With TPSS, we obtain for YScIn$_2$N$_4$ in No. 119 a calculated E$_g$^dir of 1.323 eV. With r²SCAN, we obtain for AgCuInGaTe$_4$ in No. 82 a calculated E$_g$^dir of 0.540 eV. With WC, we obtain for MgGa$_2$SnO$_6$ in No. 146 a calculated E$_g$^dir of 2.316 eV. Calculations on CsNaPH in No. 156 with LDA (VWN) yield a calculated E$_g$^dir of 1.061 eV. With HISS, we obtain for Rb$_2$AuCuSe$_2$ in No. 12 (+2% [001] uniaxial strain, lateral dimensions fixed) a calculated E$_g$^dir of 2.751 eV. Calculations on AlB$_3$N$_4$ in No. 215 (external pressure of 4 GPa) with LDA yield a calculated E$_g$^dir of 3.502 eV. With evGW@r²SCAN, we obtain for AlIn$_2$N$_3$ in No. 44 a calculated E$_g$^dir of 1.617 eV. With optB86b-vdW, we obtain for BaB$_2$SiTe$_6$ in No. 1 a calculated E$_g$^dir of 1.583 eV.